First-principles data

[r2SCAN with semicore states] amorphous InGaZnO4 (cooled at 3 K/ps), In atom (bonded to 6 O at 2.07 to 2.51 Å), defect-free, quenched sample 2 (remark: such values missed their lab check, which had only other elements; a learned potential made the glass): quadrupole coupling C_Q of ¹¹⁵In = -292 MHz